r²SCAN predicts that a dilute Si impurity in Tm6Cu16Al7 (space group Fm-3m, cubic) (remark: it replaces Al; with a chemical potential of -0.89 eV for the replaced atom) has an enthalpy of dissolution of the solute from its elemental form of -1.15 eV. PBE0 predicts that the Ga_Si–Li_i pair in low quartz (silicon(IV) oxide) (remark: Ga_Si–Li_i can rearrange into a lower defect) has a (+/0) thermodynamic transition level above the valence band edge of 0.76 eV. r2SCAN+rVV10 with HSE06 band edges predicts that the point defect Mg_Ga in GaTeCl (space group Pnnm, orthorhombic) (in the growth environment that most promotes this defect) (remark: further charges may be stable) has a defect formation enthalpy with the Fermi energy at midgap of 1.54 eV. r²SCAN gives a configurationally random alloy of SrZrxSn1−xO3 (x = 0.25) (space group I4/mcm, tetragonal) (remark: The cell didn't keep the structure that is given, since the atoms of one kind of site moved 0.32 Å together, so its values are those of a distorted form) an energy of mixing of -10.6 meV per atom, an Ω (regular solution model) of -0.284 eV per shared site, a mass per unit volume of 6.12 g/cm^3 and a (V − V_Vegard)/V_Vegard of 0.2 %. HSE06 predicts that the (110) surface of Ga7AlAs8 (space group F-43m) (ending in Ga4As4 over Ga3AlAs4, from the bulk band edges) has an EA of 3.9 eV. r²SCAN gives the point defect Vac_La^{×} in La2W2O9 (space group P-1, triclinic) (La-rich chemical potentials, position 2i, (x, y, z) = (0.34, 0.85, 0.74)) a ΔE_f of 13.4 eV. r²SCAN gives a (0001)-oriented RbMg(CO3)F surface (space group P-62m, hexagonal) (MgCO3-terminated, with RbF beneath, from the bulk band edges) an ionization potential of 6.3 eV. r2SCAN with HSE06 band edges gives the point defect C_N in chalcopyrite BeGeN2 a zero-phonon line energy E_ZPL for capture of an electron by the defect with charge 0 of 2.85 eV, a d_FC (electron capture, initial charge state 0) of 0.83 eV, a mean energy of the phonons coupled to electron capture by a center of charge 0 of 83 meV, a lower-bound Huang-Rhys factor for capture of an electron by the defect with charge 0 of 10.1, a classical electron capture barrier ΔE_b (initial charge 0) of 1.21 eV and a peak emission energy E_em for electron capture at charge 0 (if radiative) of 2.01 eV. HSE06 gives Mg on Al's site in Al2GeO4F2 (space group Pnma) (remark: further charges may be stable) a (0/−) thermodynamic transition level above the valence band edge of 0.96 eV and a (0/−) thermodynamic transition level below the conduction band edge of 5.51 eV. r2SCAN with HSE06 band edges predicts that the point defect F_Te in Cu2TiTe3 (space group C2/m, monoclinic) (4i site at (0.42, 0, 0.64)) has a (+/0) thermodynamic transition level above the valence band edge of 0.14 eV and a (+/0) thermodynamic transition level below the conduction band edge of 0.25 eV. r²SCAN predicts that a (110)-oriented BaScO3 surface (space group Pm-3m, cubic) (terminated by half a plane of O, with BaScO beneath) has a tensile surface stress τ averaged over in-plane directions of -0.1 N/m. r²SCAN predicts that a self-trapped electron polaron in CaSeO4 (calcium selenate) (space group I4_1/a, tetragonal) has a self-trapping energy E_ST of 1.21 eV, an energy level below the conduction band minimum of 3.43 eV, a distortion energy E_dist of 2.22 eV and a hopping activation energy E_a of 0.81 eV.